Simulation summary

r²SCAN+rVV10 run on 2D heterostructure bismuth oxychloride/tin disulfide finished: interfacial binding energy (Eb) = 11.6 meV Å⁻², interlayer separation = 3.35 Å, interface dipole = -0.0361 eV
r²SCAN+rVV10 with HSE06 band edges run on thallium chloride (110)/cubic zinc sulfide (110) junction finished: barrier height for holes going from TlCl to ZnS = -0.578 eV, barrier height for electrons going from ZnS to TlCl = -1.72 eV
r²SCAN+rVV10 run on magnesium (0001) on an aluminum fluoride (0001) substrate finished: shortest distance across the interface = 1.96 Å, interface dipole = -2.46 eV
r²SCAN+rVV10 run on potassium chloride (110) on a titanium dioxide (110) (P4_2/mnm) substrate, fit 2 finished: interfacial work of separation = 0.575 J m-2, shortest distance across the interface = 2.42 Å, interface dipole = -1.75 eV
r²SCAN+rVV10 run on nickel diantimonide (010) on a molybdenum mononitride (11-20) substrate, fit 3 finished: interfacial work of separation = 1.75 J m-2, shortest distance across the interface = 2.68 Å, work function difference (NiSb2 minus MoN) = 0.822 eV
r²SCAN+rVV10 run on vanadium (100) on an indium(I) bromide (010) substrate, fit 2 (remark: this method failed a lab check: work of separation) finished: interfacial work of separation = 1.62 J m-2
DFT (r2SCAN) run on GaPb on amorphous ZrO2 (remark: a learned potential made the glass; this method failed a lab check: effective work function on HfO₂) finished: effective work function = 4.09 eV
r²SCAN+rVV10 run on potassium oxide (111) on a thorium dioxide (111) substrate finished: interfacial work of separation = 0.258 J m-2, shortest distance across the interface = 2.95 Å, interface dipole = -0.383 eV